{"formula": "dangling-bond center P2O≡In• near the interface between Al2O3 and an In-terminated InP(001) substrate", "case": "0.4 Å into the InP from interface 2, the lower cation-terminated (001) face of InP against Al2O3, total charge +1, reaction: In-H → bare In + H in a nearby bond", "xc": "r2SCAN", "remark": "one path at one site in one model; the bonds that change differ from those named; not checked against measurements", "ΔETS vs. neutral passivated site and a hole at the InP valence band maximum [eV]": 0.51}